DFT results

formula	space group	case	theory	ΔE vs. the undeformed cell [meV atom⁻¹]	axial stress under uniaxial loading (tensile positive) [GPa]
HgZnSSe	R3m	+1% uniaxial strain along [0001]	CHGNet 0.3.0 (machine-learned potential)	0.358	0.384